Simulation summary

We ran r2SCAN+rVV10 on a neutral Si vacancy in Cs2SiS3 (space group C2/m) (Si-rich) and found that its defect formation enthalpy ΔHf is 3.72 eV.
We ran r2SCAN+rVV10 on a neutral vacancy on the Bi sublattice in cubic AuBi₂ (space group Pa3̄, No. 205) (in the bismuth-rich limit) and found that its defect formation enthalpy ΔHf is 1.23 eV.
We ran r2SCAN+rVV10 on a neutral vacancy on the Pb sublattice in rhombohedral Pb₄Bi₂Te₇ (space group R3̄m, No. 166) (in the lead-rich limit) and found that its defect formation enthalpy ΔHf is 1.66 eV.
We ran HSE06 on a neutral O vacancy in YVO3 (space group Pnma) (O-rich) and found that its defect formation enthalpy ΔHf is 6.02 eV.
When a neutral vacancy on the O sublattice in orthorhombic BaMn₂O₃ (space group Immm, No. 71) (in the oxygen-rich limit) is calculated with r2SCAN, the defect formation enthalpy ΔHf is 5.04 eV.
When a neutral vacancy on the O sublattice in α-gallium sesquioxide (space group R3̄c, No. 167) (in the oxygen-rich limit) is calculated with r2SCAN, the defect formation enthalpy ΔHf is 5.25 eV.
When a neutral O vacancy in Ba2NbO4 (space group I4/mmm) (O-rich) is calculated with r2SCAN, the defect formation enthalpy ΔHf is 6.29 eV.
When a neutral O vacancy in HgMoO4 (space group C2/c) (O-rich) is calculated with HSE06, the defect formation enthalpy ΔHf is 2.72 eV.
We ran r2SCAN on a neutral vacancy on the O sublattice in tetragonal GaSiO₃ (space group I4₁/a, No. 88) (in the oxygen-rich limit) and found that its defect formation enthalpy ΔHf is 4.36 eV.
We ran r2SCAN on a neutral vacancy on the Cu sublattice in tetragonal bismuth copper oxytelluride (BiCuOTe) (space group P4/nmm, No. 129) (in the copper-rich limit) and found that its defect formation enthalpy ΔHf is -0.24 eV.
When a neutral vacancy on the O sublattice in rhombohedral Na₂Ta₄O₁₁ (space group R3̄c, No. 167) (in the oxygen-rich limit) is calculated with r2SCAN, the defect formation enthalpy ΔHf is 4.85 eV.
When a neutral vacancy on the Pt sublattice in orthorhombic Ca₂Pt₂Pb (space group Fdd2, No. 43) (in the platinum-rich limit) is calculated with r2SCAN, the defect formation enthalpy ΔHf is 1.28 eV.
We ran r2SCAN on a neutral vacancy on the O sublattice in trigonal CdIr₂O₆ (space group P3̄1m, No. 162) (in the oxygen-rich limit) and found that its defect formation enthalpy ΔHf is 2.86 eV.
When a neutral Ga vacancy in Y6GaTe2S3 (space group C2/m) (Ga-rich) is calculated with r2SCAN+rVV10, the defect formation enthalpy ΔHf is 2.29 eV.
We ran r2SCAN+rVV10 on a neutral vacancy on the S sublattice in orthorhombic PbBi₂S₄ (space group Pnma, No. 62) (in the sulfur-rich limit) and found that its defect formation enthalpy ΔHf is 1.90 eV.
We ran r2SCAN on a neutral vacancy on the Hg sublattice in cubic ordered Mg₀.₇₅Hg₀.₂₅S (space group P4̄3m, No. 215) (in the mercury-rich limit) and found that its defect formation enthalpy ΔHf is 3.76 eV.